the zinc-blende AlAs (110) surface (6.0 Å film) was studied in PBE+D3, where its ionization potential (IP) equals 5.23 eV. Measurements on AlAs (F-43m) find an ionisation energy of 6 eV.
Within HSE06@PBE, the C (111) surface in Fd-3m (12.3 Å film, hydrogen-capped) is found to have an ionization potential (IP) of 4.10 eV.
Within PBE, the CsCNS (100) surface in Pnma (8.2 Å film) is found to have an ionization potential (IP) of 5.44 eV.
A 2D sheet of 1T-HfSe2 in P-3m1 (4 layers) was studied in LDA, where its ionization potential (IP) equals 5.62 eV.
the CdPbSTe (11-20) surface in R3m (8.4 Å film) was studied in TPSS, where its ionization potential (IP) equals 4.90 eV.
The (10-10) surface of wurtzite AlSb in P63mc (7.5 Å film) was studied in PBEsol, where its ionization potential (IP) equals 4.94 eV. As measured, AlSb (F-43m) has an ionisation energy of 5.2 eV.
The (010) surface of HfSnO4 in Pnc2 (9.8 Å film) was studied in LDA, where its ionization potential (IP) equals 7.92 eV.
The (010) surface of CdZn4S4Te in R3m (6.0 Å film) was studied in PBEsol, where its ionization potential (IP) equals 5.68 eV.
the ordered Sc0.5Al0.5N (110) surface in P4/mmm (6.4 Å film) was studied in PBE, where its ionization potential (IP) equals 3.64 eV.
the Hg2ZnSSe2 (010) surface in Cm (6.3 Å film) was studied in PBE, where its ionization potential (IP) equals 5.58 eV.
Within WC, the KAuS (100) surface in Cmcm (12.5 Å film) is found to have an ionization potential (IP) of 4.47 eV.
Within LAK, the KO3Cl phase II (11-20) surface (11.4 Å film) is found to have an ionization potential (IP) of 6.85 eV.
the MgO (110) surface in Fm-3m (4.5 Å film) was studied in r²SCAN, where its ionization potential (IP) equals 4.60 eV. In the lab, MgO (Fm-3m) shows an ionisation energy of 9.1 eV (UPS).
Within HSE06@PBE, the Ba2LaTaO6 (010) surface in C2/m (9.2 Å film) is found to have an ionization potential (IP) of 6.24 eV.
the ordered Ge0.75Si0.25 (11-20) surface in R3m (7.9 Å film, hydrogen-capped) was studied in LDA, where its ionization potential (IP) equals 4.60 eV.
the In3P2Sb (100) surface in I-4m2 (4.4 Å film) was studied in PBE, where its ionization potential (IP) equals 4.72 eV.
A 2D sheet of ε-GaTe in P-6m2 (3 layers) was studied in PBEsol+D3, where its ionization potential (IP) equals 4.66 eV. Experimentally, GaTe (C2/m) has an ionisation energy of 4.95 eV.
the fluorite-type PbF2 (111) surface (6.8 Å film) was studied in HSE06@PBE, where its ionization potential (IP) equals 7.50 eV.
Within PBE, the (100) surface of stishovite (SiO2) in P42/mnm (10.6 Å film) is found to have an ionization potential (IP) of 8.58 eV. In the lab, SiO2 (amorphous) shows an ionisation energy of 9.4 eV.
A 2D sheet of β-InSe in P6_3/mmc (3 layers) was studied in r²SCAN+D3(BJ), where its ionization potential (IP) equals 5.79 eV.
the In3PAsSb (010) surface in Imm2 (4.4 Å film) was studied in r²SCAN, where its ionization potential (IP) equals 4.97 eV.
Within HSE06, the (11-20) surface of In2GaPAs2 in P3m1 (8.3 Å film) is found to have an ionization potential (IP) of 5.44 eV.
the Sn3SeTe2 (10-10) surface in P-3m1 (15.1 Å film) was studied in PBEsol, where its ionization potential (IP) equals 4.28 eV.
the Cd4HgSSe4 (11-20) surface in R3m (4.3 Å film) was studied in PBEsol, where its ionization potential (IP) equals 5.66 eV.